MS0 gives the (100) facet of PdAgO2 [C2/m] (5.7 Å film) an electron affinity χ of 3.96 eV.

PBEsol predicts that Cs2AgAuBr2Cl4 [Fmmm] has an average volume per atom of 30.0 A^3/atom.

HSE06 gives Ag substituting for Cu (next to 3 Au, 5 In and 6 Ni) in Ni5AuCu2In4 [P3m1] (1 in 6) a density of electronic states g(E) within roughly 0.4 eV on either side of the Fermi level of 0.354 states/eV per atom.

PBEsol predicts that Cu2ZnSiSSe3 [Cm] has an E_f of -0.43 eV per atom.

mBEEF gives YNiGe [Pnma] a density of electronic states g(E) within roughly 0.4 eV on either side of the Fermi level of 0.533 states/eV per atom.

r2SCAN predicts that a Zn-on-Fe substitution (ZnFe) in FeRh2Pt9 [P4/mmm] (1 in 4) has a unit-cell edge length a of 3.901 Å, a c-axis length of 11.71 Å, a mean dopant–neighbour distance over the 12 closest atoms of 2.750 Å and a relative variation of the volume per atom of 0.022 %.

LDA gives the (110) facet of Ti3Cu2Ga [P4/mmm] (7.9 Å film) (remark: doubtful: it includes the strain energy of another functional's geometry) an E_surf of 2.03 J/m^2.

GAM gives Cu4MnHgGe2Te8 [Amm2] a net spin moment of 0.31 μB/atom.